First-principles data

Compound  Space group  System  Method  Remark  Result
monoclinic ordered PbSe₀.₂Te₀.₈  C2/m  -  DFT-LDA  -  volume 32 Å³ per atom
trigonal Ge₅Si  P3m1  +0.8% uniaxial strain along [0001]  HSE06 hybrid DFT  -  calculated smallest direct gap 1.142 eV
orthorhombic intermetallic MgCdInBi  Pmmm  -2.4% uniaxial strain along [001], other dimensions held  HSE06 hybrid DFT  without LO-TO splitting  highest zone-center phonon frequency 173 cm⁻¹
orthorhombic intermetallic Y₃Zn₂  Cmmm  -  DFT (PBEsol)  -  volume 24 Å³ per atom
W3Zn  Pm-3n  -  HSEsol  -  density of states within about 0.2 eV of the Fermi level 0.236 states/eV per atom
orthorhombic intermetallic HfZn₅  Cmmm  -  DFT-LDA  doubtful: it includes the strain energy of another functional's geometry  formation energy -0.1 eV per atom
RuGe  Pm-3m  -  TM  -  volume 14 Å³ per atom
tetragonal ordered SrScIn₀.₇₅Ga₀.₂₅  I4mm  +2% uniaxial strain along [110]  optPBE-vdW  -  density of states within about 0.4 eV of the Fermi level 0.790 states/eV per atom; energy relative to the unstrained cell 1.130 meV/atom; uniaxial stress, positive in tension 0.872 GPa
cubic intermetallic MnFePtAl  F4̄3m  -  MACE-MPA-0 (machine-learned potential)  -  lowest optical phonon at the zone centre (negative if imaginary) 164.4 cm⁻¹
monoclinic CsKCd₂SPo₂  Cm  +3.6% biaxial strain in the (001) plane  r2SCAN+rVV10  -  calculated smallest direct gap 1.323 eV
trigonal TaTi₂SiC₄  P3m1  -2.4% uniaxial strain along [0001]  r2SCAN meta-GGA  -  lowest optical phonon at the zone centre (negative if imaginary) 85.99 cm⁻¹
rhombohedral tungsten vanadium molybdenum carbide W₂VMoC₄  R3m  -  DFT (PBEsol)  -  lowest optical phonon at the zone centre (negative if imaginary) 55.48 cm⁻¹
rhombohedral silver indium tin antimonide Ag₂InSnSb₂  R3m  -2.25% uniaxial strain along [0001]  HSE06 hybrid DFT  without LO-TO splitting  highest zone-center phonon frequency 142 cm⁻¹
orthorhombic intermetallic SrCaZnBi₂  Cmc2₁  -  r2SCAN meta-GGA  -  formation energy -0.8 eV per atom
hexagonal Ti₄SnC₂Se  P6̄m2  -  DFT (PBEsol)  -  lowest optical phonon at the zone centre (negative if imaginary) 81.33 cm⁻¹; resistivity from phonons at 300 K (in the basal plane) 18.88 μΩ cm; electron-phonon coupling constant λ 0.261; electrons' mean free path at 300 K 8.134 nm
trigonal Al₆P₂AsSb₃  P3m1  on the lattice of Ga6P2AsSb3  r2SCAN meta-GGA  without LO-TO splitting  highest zone-center phonon frequency 447 cm⁻¹
CsCl-type PdIn  -  -1.6% uniaxial strain along [110]  DFT (PBEsol)  -  lowest optical phonon at the zone centre (negative if imaginary) 138.1 cm⁻¹
CdBe3Te4  R3m  -  HSE06 hybrid DFT  -  calculated smallest direct gap 2.560 eV
K4NiSb2S8  P-1  on the lattice of K4NiP2S8  r2SCAN meta-GGA  without LO-TO splitting  highest zone-center phonon frequency 414 cm⁻¹
tetragonal ordered KLiSe₀.₂₅S₀.₇₅  I4mm  -  DFT (PBEsol)  -  transverse speed of sound in a polycrystal 2.827 km/s; elastic Debye temperature 334.5 K
Ag2ZnSiO4  Pc  +1% uniaxial strain along [001], other dimensions held  HSE12  -  calculated band gap 2.7 eV
cubic zirconium tin oxide Zr₃SnO₈  P4̄3m  -  r2SCAN meta-GGA  -  calculated smallest direct gap 4.679 eV
tetragonal CaWSe₂O₂  I4₁  -  M08-HX  -  calculated band gap 3.4 eV
BaCa3Si8  R32  -  MACE-MPA-0 (machine-learned potential)  -  transverse speed of sound in a polycrystal 2.546 km/s; elastic Debye temperature 302.2 K
tetragonal indium gallium phosphide In₂GaP₃  I4̄m2  -  DFT (PBEsol)  -  calculated smallest direct gap 0.764 eV
orthorhombic hafnium chromium nitride Hf₂CrN₃  Immm  +1.5% biaxial strain in the (001) plane, other dimensions held  AM05  -  density of states within about 0.2 eV of the Fermi level 0.320 states/eV per atom; spin polarisation near the Fermi level -16.85 %; largest spin moment on one atom 2.491 μB
tetragonal TiSi₄C₅  I4̄  -  PET-OMAD-S (machine-learned potential)  -  volume 11 Å³ per atom
orthorhombic Rb₂PdF₃Cl  Amm2  -  SevenNet-l3i5 (machine-learned potential)  -  volume 25 Å³ per atom
orthorhombic intermetallic W₂Mo  Cmmm  -  PET-OMat-S (machine-learned potential)  -  volume 16 Å³ per atom
trigonal TiSiC₂  P3m1  -  DFT (PBEsol)  -  volume 12 Å³ per atom
BaSrCd2F8  Cm  -  DFT-LDA  -  calculated band gap 3.6 eV
rhombohedral yttrium zinc titanium oxide Y₂ZnTiO₆  R3̄  -  SevenNet-0 (machine-learned potential)  -  shear modulus (Hill average) 45.85 GPa; Young's modulus (Hill average) 121.8 GPa; elastic constant C11 246.3 GPa; elastic constant C12 146.2 GPa; elastic constant C13 56.16 GPa; elastic constant C33 141.2 GPa